Computed values

## AlGaPbSe4 (space group P4/nbm)
r2SCAN+rVV10 results
V/N: 26.0 Å³ per atom

## AlAsIn2P2 (space group I-4m2), (001) in-plane biaxial strain of -1.6%
DFT-r2SCAN results
V/N: 24.3 Å³ per atom